DFT results

low-density amorphous structure of InGaZnO4 at 5.24 grams per cubic centimetre, Zn atom (bonded to 4 O; 3.47 Å from the defect) at an O vacancy holding one H (charge -1; as H on metal; the missing O was bonded to 2 Ga and 2 Zn; nearest metals Ga at 1.8 Å, Zn at 2.5 Å, Ga at 2.9 Å, In at 3.3 Å and Zn at 3.5 Å)
functional: LAK on r²SCAN geometries
remark: such values missed their lab check; a learned potential made the glass; it may ionize in a larger cell; metals trap two of the electrons, and in HSE06 such forms are almost never as stable as charge +1; includes a lasting rearrangement of the glass
zinc-67 quadrupolar coupling C_Q: -32.6 MHz